Calculated properties

Ni_i in bixbyite diindium trioxide (defects of charge +4, ignoring scattering from mobile carriers) was studied in PBEsol (partly with r²SCAN force constants) + T-matrix and Boltzmann transport (remark: the same calculation in r2SCAN missed its lab check on dopants that give free carriers; the defect's scattering is probably a little low), where its 300 K lattice thermal conductivity at a defect density of 1E17 cm-3 equals 12.8 W/m-K, its lattice thermal conductivity κ_L (300 K, 1e18 defects/cm³) equals 12.6 W/m-K, its phonon thermal conductivity at 300 K and a defect density of 1 × 10¹⁹ cm⁻³ equals 11.4 W/m-K and its 300 K lattice thermal conductivity at a defect density of 1E20 cm-3 equals 7.33 W/m-K. W on Si's site in 4H-SiC (P63mc) (4H polytype, quasi-cubic (k) Si site, charge +1, 1 unpaired electron, no free-carrier scattering, averaged over directions) was studied in PBEsol (partly with r²SCAN force constants) + T-matrix and Boltzmann transport (remark: the same calculation in r2SCAN missed its lab check on dopants that give free carriers; the defect's scattering is probably a little low; leaves out scattering by the defect's spin or reorientation; rough, as it's largely extrapolated to long waves; rough, as its electronic state depends on the k-points; the force constants are rough; sensitive to a small gap between the defect's levels), where its lattice thermal conductivity κ_L (300 K, 1e21 defects/cm³) equals 23.5 W/m-K.